Calculated properties

Q: What does HSE06 give for AlPb2TaO6 (Amm2)?
A: The calculated band gap is 2.71 eV.

Q: What does LDA give for CoCuAl₂ (P4/mmm) (+1.5% uniaxial deformation along [100])?
A: The net magnetic moment is 0.06 μB/atom.

Q: What does r2SCAN+rVV10 give for Ba₂ZrTiO₆ (P4/mmm) (+1% uniaxial deformation along [001])?
A: The volume is 13.8 Å³/atom.

Q: What does PET-OMAD-S (machine-learned potential) give for GeSi₇ (Amm2) (external pressure of 3 GPa)?
A: The lowest optical phonon at the zone centre (negative if imaginary) is 73.87 cm⁻¹.

Q: What does r²SCAN give for BaSrHf₂O₆ (Pmm2) (+3% isotropic strain within the (100) plane)?
A: The energy relative to the unstrained cell is 27.57 meV/atom and the mean in-plane stress, positive in tension is 9.113 GPa.

Task: estimate the PBE+D3(BJ) result for W₂Mo₂S₃Se₅ (Pm) (-1.2% isotropic strain within the (001) plane) (remark: doubtful).
Answer: mean electron effective mass 0.58 m_e

Task: estimate the BLYP result for Zr3Te2S (R32) (+0.8% biaxial strain in the (0001) plane).
Answer: lowest optical phonon at the zone centre (negative if imaginary) 101.7 cm⁻¹

Q: What does AM05 give for Ba₃ZrTi₂O₉ (P4mm) (external pressure of 15 GPa)?
A: The volume is 12.4 Å³/atom.

Q: What does rev-vdW-DF2 give for hexagonal-diamond Ge (+3% uniaxial deformation along [11-20])?
A: The lowest optical phonon at the zone centre (negative if imaginary) is 46.61 cm⁻¹.

Task: estimate the PBEsol result for Hf₅TiC₂N₄ (P-3m1).
Answer: density of states within about 0.4 eV of the Fermi level 0.268 states/eV per atom

Task: estimate the PBEsol+SOC result for TiSn3S8 (R-3m) (+2% uniaxial strain along [1-100]).
Answer: calculated smallest direct gap 0.505 eV

Q: What does PBE+D3(BJ) give for Hf₄ZrSe₁₀ (P-3m1) (under biaxial strain of +2.4% in the (0001) plane, other dimensions fixed)?
A: The mean distance to the nearest neighbour is 2.691 Å, the shortest distance from Hf to its first shell of neighbours is 2.688 Å and the longest distance from Hf to its first shell of neighbours is 2.688 Å.